Simulation summary

Calculations on 6H-ZnS (+2% biaxial strain in (10-10), no Poisson relaxation) with DFT-HSE06 yield an average distance from each atom to its closest neighbor of 2.370 Å, a shortest S–neighbor distance in the first coordination shell of 2.369 Å and a maximum distance from S to its first-shell neighbors of 2.390 Å.